DFT results

Within PET-OMat-S+D3(BJ) (machine-learned potential), TiSn2S3Se3 (space group R3) is found to have an isotropic shear modulus μ (Hill approximation) of 18.45 GPa, an E_VRH of 47.41 GPa, an elastic modulus C11 of 105.4 GPa, an elastic modulus C12 of 39.11 GPa, an elastic modulus C13 of 18.39 GPa and an elastic modulus C33 of 32.49 GPa. Within r²SCAN, PtZr3S6Se2 (space group R-3m) is found to have a direction-averaged hole mass mh (harmonic mean) of 0.540 m_0, an isotropic shear modulus μ (Hill approximation) of 24.97 GPa, an E_VRH of 62.80 GPa, an elastic modulus C11 of 82.28 GPa and an elastic modulus C12 of 25.33 GPa. 2H-NbS₂ (+0.75% (0001) biaxial strain) was studied in rev-vdW-DF2, where its cell volume per atom equals 19 Å3/atom. Within ωB97X, Tl₂AgRhCl₆ (space group Fm-3m, No. 225) is found to have a computed Eg (direct) of 7.299 eV. W₄ReMo₃Sn₄ (space group Amm2, No. 38) was studied in r²SCAN+rVV10, where its electronic density of states near the Fermi level (within about 0.4 eV) equals 0.392 states/eV per atom. MoCrSb₄ (space group Cm, No. 8) (+2.4% (001) biaxial strain) was studied in HISS, where its net spin moment equals 0.0 μB per atom. Within GGA-PBEsol, Sn₆Si₃C (space group R3m, No. 160) is found to have a cell volume per atom of 26 Å3/atom. Within LDA, WMoN₂ (space group P-6m2, No. 187) is found to have a computed VBM–CBM gap of 0.0 eV. NbAg (space group P4/nmm, No. 129) was studied in GGA-PBEsol, where its formation energy per atom equals 0.2 eV atom⁻¹. Sr5Bi2OS (space group P4/mmm) was studied in WC, where its effective mass of electrons equals 0.15 m_0. Within r²SCAN+SOC, PbCd₂SeTe₂ (space group P3m1, No. 156) is found to have a computed Eg (direct) of 0.463 eV. WCrSi₄C₆ (space group P3m1, No. 156) (+1.6% (0001) biaxial strain) was studied in GGA-PBEsol, where its ε⊥ (normal to the (0001) plane) equals -0.715 %.